CHCHNCH* → CHCHN* + CH* on Al-terminated NiAl(100); rev-vdW-DF2; N-C distance in the transition state (breaking bond) 2.16 Å; magnitude of the transition state's imaginary frequency (rigid slab) 324 cm-1; net Bader charge on the adsorbate in the transition state -3.38 e; zero-point correction to the forward barrier -0.06 eV